Calculations on Sb substituting for Ge (site 3 of 5) in Sn6Ge5Si5 (P3m1) (1 in 15) with PBEsol yield a computed energy gap between occupied and unoccupied states of 0.000 eV. With HSE06, we obtain for v_Cr^× (site 2 of 2) in HfCr2CaO6 (No. 146) (periodic cell with 40 atoms) a computed energy gap between occupied and unoccupied states of 2.651 eV, a net spin magnetization integrated over the cell of 0.000 Bohr magnetons and a largest atomic spin magnetic moment of 2.558 Bohr magnetons. With SOGGA11-X, we obtain for Sb_Se (site 1 of 2) in Mg3Se2Te (No. 9) (1-in-16 replacement) a computed energy gap between occupied and unoccupied states of 2.596 eV, a net spin magnetization integrated over the cell of 1 Bohr magnetons and a largest atomic spin magnetic moment of 0.461 Bohr magnetons. With HSE06, we obtain for v_Ga^× (site 4 of 4) in Ga4In3PAs6 (No. 1) (periodic cell with 28 atoms) a computed energy gap between occupied and unoccupied states of 0.000 eV. Calculations on v_Zn^× (site 3 of 7) in ordered Cd0.125Zn0.875O (No. 156) (periodic cell with 48 atoms) with r2SCAN yield a computed energy gap between occupied and unoccupied states of 0.000 eV. Calculations on Ga substituting for Si in HfPtSi (Pnma) (1 in 8) with PBEsol yield a computed energy gap between occupied and unoccupied states of 0.000 eV. Calculations on v_Al^× (site 2 of 6) in Al6InYN8 (No. 6) (periodic cell with 32 atoms) with B3LYP yield a computed energy gap between occupied and unoccupied states of 1.517 eV, a net spin magnetization integrated over the cell of 3 Bohr magnetons and a largest atomic spin magnetic moment of 0.638 Bohr magnetons. Calculations on v_In^× in InHg2CuSe4 (No. 8) (periodic cell with 32 atoms) with PBEsol+D3(BJ) yield a computed energy gap between occupied and unoccupied states of 0.000 eV. Calculations on As substituting for S (site 1 of 5) in Cd5ZnS5Se (Cm) (20% As) with HSE06 yield a computed energy gap between occupied and unoccupied states of 0.000 eV. With HSE06, we obtain for F_i^× in CoLa2Ba2Te2O12 (No. 148) (periodic cell with 38 atoms) a computed energy gap between occupied and unoccupied states of 1.014 eV, a net spin magnetization integrated over the cell of 7 Bohr magnetons and a largest atomic spin magnetic moment of 3.127 Bohr magnetons. With LDA, we obtain for N substituting for O (2-fold site) in CdSO4 (Cmcm) (1 in 24) a computed energy gap between occupied and unoccupied states of 0.498 eV. With HSE06, we obtain for C_N (site 2 of 4) in GaSc5N6 (No. 47) (1-in-24 replacement) a computed energy gap between occupied and unoccupied states of 0.000 eV. Calculations on S_Br^× in Bi2ScS4Br (No. 12) (periodic cell with 48 atoms) with OFR2 yield a computed energy gap between occupied and unoccupied states of 0.571 eV. With HSE06, we obtain for CrCa2PO7 (No. 8) a computed energy gap between occupied and unoccupied states of 2.328 eV and a largest atomic spin magnetic moment of 0.955 Bohr magnetons. Calculations on Re substituting for In in InN (F-43m) (1 in 16) with AM05 (remark: doubtful: the moment doesn't fit the electron count, so bands are partly filled on this k-mesh) yield a computed energy gap between occupied and unoccupied states of 0.000 eV. With PBEsol, we obtain for Cr substituting for Cu in spinel GeCu2O4 (I41/amd) (1 in 8) (remark: doubtful: it relaxed to a cell whose proportions differ from the given one's by over 8%) a computed energy gap between occupied and unoccupied states of 0.000 eV. Calculations on v_Mo^× (next to 3 S and 3 Se) in Mo2SSe2Te (No. 156) (periodic cell with 24 atoms) with B3LYP (remark: doubtful: the moment doesn't fit the electron count, so bands are partly filled on this k-mesh) yield a computed energy gap between occupied and unoccupied states of 0.000 eV, a net spin magnetization integrated over the cell of 1.5 Bohr magnetons and a largest atomic spin magnetic moment of 0.341 Bohr magnetons. Calculations on v_Sc^× (site 1 of 2) in NbTaSc2O8 (No. 5) (periodic cell with 24 atoms) with sX-LDA yield a computed energy gap between occupied and unoccupied states of 1.597 eV, a net spin magnetization integrated over the cell of 3 Bohr magnetons and a largest atomic spin magnetic moment of 0.764 Bohr magnetons. With HSE06+D3(BJ), we obtain for In_Hf in ordered Hf0.5Ti0.5Se2 (No. 164) (1-in-6 replacement) a computed energy gap between occupied and unoccupied states of 0.000 eV. Calculations on chalcopyrite-type SnZnSb2 with r2SCAN (remark: doubtful: the result may owe much to the strain of another method's geometry) yield a computed energy gap between occupied and unoccupied states of 0.082 eV. Calculations on Sn substituting for Hf in HfTe5 (Cmcm) (1 in 6) with rVV10 yield a computed energy gap between occupied and unoccupied states of 0.000 eV. Calculations on Sn_i^× in ordered Sn0.3125Ge0.625Si0.0625 (No. 156) (periodic cell with 48 atoms) with HSE06 yield a computed energy gap between occupied and unoccupied states of 0.000 eV. With LDA, we obtain for Pb2CdSnSe4 (P2/m) a computed energy gap between occupied and unoccupied states of 0.000 eV. Calculations on In7As5Sb2 (No. 119) with LDA yield a computed energy gap between occupied and unoccupied states of 0.000 eV. Calculations on Sn_P (next to 2 Nb and 4 Ta) in NbTaAsP (No. 1) (1-in-12 replacement) with HSE06 yield a computed energy gap between occupied and unoccupied states of 0.000 eV. With HSE06, we obtain for Ga substituting for In in YCu4In (F-43m) (1 in 4) a computed energy gap between occupied and unoccupied states of 0.000 eV. With GW (G₀W₀@r2SCAN), we obtain for B_i^× in r-BN (No. 160) (periodic cell with 50 atoms) a computed energy gap between occupied and unoccupied states of 2.004 eV. Calculations on a neutral In vacancy (site 1 of 7) in In7GaP5As3 (P3m1) (48-atom cell) with LDA yield a computed energy gap between occupied and unoccupied states of 0.000 eV. With HSE06, we obtain for Hg4SSe2Te (P1) a computed energy gap between occupied and unoccupied states of 0.000 eV. With CAM-B3LYP, we obtain for Mg_i^× in NiMgF5 (No. 15) (periodic cell with 28 atoms) (remark: not the ground state) a computed energy gap between occupied and unoccupied states of 3.248 eV, a net spin magnetization integrated over the cell of 8 Bohr magnetons and a largest atomic spin magnetic moment of 2.333 Bohr magnetons. With TM, we obtain for Cr_Nb in NbAs2 (No. 12) (10% Cr-doped) a computed energy gap between occupied and unoccupied states of 0.000 eV. Calculations on Hf_Cu in SnZnCu2Se4 (No. 121) (1-in-8 replacement) with HSE03 yield a computed energy gap between occupied and unoccupied states of 0.000 eV.